1. Y6RhPd2 (space group Immm): r2SCAN ε_2 at 3 eV excluding the intraband (Drude) term 9.9, ε_2 at 5 eV excluding the intraband (Drude) term 6.3